Computed values

r²SCAN gives C substituting for N in Sr4N2HBr (R-3m) (1 in 8) a substitutional energy of 3.74 eV.
HSE gives the Al5PAsSb3(11-20) surface (R3m, #160) (8.4 Å film) a specific surface energy of 0.60 J/m2.